{"compound": "rhombohedral Si2 Ta3 V3", "space_group": "R32, rhombohedral", "method": "LDA", "D(E) averaged from about 0.4 eV below to about 0.4 eV above EF [states/eV per atom]": 1.131}
{"compound": "tetragonal Au1 Ni2 Pt3 (110)", "space_group": "P4/mmm, tetragonal", "system": "slab thickness = 5.8 Å", "method": "r2SCAN", "remark": "doubtful: it includes the strain energy of another functional's geometry", "surface energy per unit area [J/m2]": 1.96}